Calculated properties

SrPbTi2O6 (space group #123)
functional: optB88-vdW
mean atomic volume: 12.3 Å^3/atom

Li3Ag (space group Fm-3m)
functional: PBE
mean atomic volume: 16.9 Å^3/atom